Computed values

Task: estimate the r²SCAN result for (0001) cleavage through a layer of substitutional Nb on Ru sites in Ru (space group P6_3/mmc) (Γ_Nb = 3.95 nm⁻² (1 per 4 primitive 2D cells), cell charge q = 0, cleavage between atomic planes spaced by 2.13 Å, pre-cleavage state with Nb in the host).
Answer: Bader charge on Nb 1.31 e, shortest niobium-ruthenium distance 2.704 Å and length increase ΔL perpendicular to the sheet 0.05 Å